At the r2SCAN meta-GGA level, Ba3Hf2O7 (space group I4/mmm) (at 300 K) shows a lattice contribution to the thermal conductivity along a within one grain of size 100 nm of 3.9 W/mK, a lattice contribution to the thermal conductivity along b within one grain of size 100 nm of 3.9 W/mK and a lattice thermal conductivity along the c axis within a single 100 nm grain of 1.8 W/mK.
According to r²SCAN+rVV10, Na3BaSr2Sb3 (sodium barium strontium antimonide) (space group Amm2, #38) (at 600 K) has a cutoff frequency for 50% of the phonon heat transport of 43 cm^-1 and a cutoff frequency for 90% of the phonon heat transport of 81 cm^-1.